Calculations on tetragonal CaLa$_2$Bi$_9$ (P4/mmm) with HSEsol yield a density of electronic states g(E) within roughly 0.4 eV on either side of the Fermi level of 0.476 states/eV per atom. With HSEsol, we obtain for the neutral point defect $\mathrm{V_{Pd}}$ (next to 11 Pd and 1 Rh) in tetragonal RhPd$_8$ (I4/mmm) (supercell of 27 atoms) a density of electronic states g(E) within roughly 0.4 eV on either side of the Fermi level of 1.220 states/eV per atom. With r²SCAN, we obtain for the neutral point defect $\mathrm{V_{Sn}}$ (next to 3 Ge and 1 Si) in trigonal ordered Sn$_{0.3125}$Ge$_{0.375}$Si$_{0.3125}$ (P3m1) (supercell of 64 atoms) a density of electronic states g(E) within roughly 0.4 eV on either side of the Fermi level of 0.135 states/eV per atom. With GGA-PBEsol, we obtain for orthorhombic Sr$_5$Au$_2$Ag (Fmmm) a density of electronic states g(E) within roughly 0.4 eV on either side of the Fermi level of 0.640 states/eV per atom. With OFR2, we obtain for the point defect $\mathrm{Br_{S}}$ (site 1 of 2) in triclinic Zr$_6$B$_2$CS$_3$ (P$\bar{1}$) (substitution level 1/9) a density of electronic states g(E) within roughly 0.4 eV on either side of the Fermi level of 0.340 states/eV per atom. With HSE, we obtain for the point defect $\mathrm{Ru_{Ir}}$ in orthorhombic HfIrAl$_2$ (Cmcm) (substitution level 1/8) a density of electronic states g(E) within roughly 0.4 eV on either side of the Fermi level of 0.373 states/eV per atom. With HSE, we obtain for the point defect $\mathrm{Nb_{Ti}}$ (next to 8 Ti, 2 W and 4 Zn) in tetragonal Ti$_5$WZn$_2$ (I4/mmm) (substitution level 1/20) a density of electronic states g(E) within roughly 0.4 eV on either side of the Fermi level of 0.830 states/eV per atom. With BEEF-vdW, we obtain for the neutral point defect $\mathrm{B_{i}}$ in cubic CrNi$_3$Te$_4$ (P$\bar{4}$3m) (supercell of 32 atoms) a density of electronic states g(E) within roughly 0.4 eV on either side of the Fermi level of 0.674 states/eV per atom, a spin polarization P close to the Fermi level of -2.05 %, a total spin magnetic moment of the cell of 0.161 μB and a maximum local spin moment of 1.116 μB.